Computed values

Crystal & Space group & Case & Functional & Remark & Result \\
\hline
TlPbI3 & Cmcm & +2.4% biaxial strain in the (001) plane & r²SCAN & - & electron effective mass 0.40 m_e \\
Na2TlPTe4 & I-42m & - & PBEsol & doubtful: it relaxed to a cell whose proportions differ from the given one's by over 8% & electron effective mass 0.38 m_e \\
MgCu2TiTe4 & I-4 & - & HSE06 & doubtful & electron effective mass 0.69 m_e \\
Ag2CuAl3 & P4/mmm & - & SCAN & - & DOS near E_F (about ±0.2 eV) 0.349 states/eV per atom \\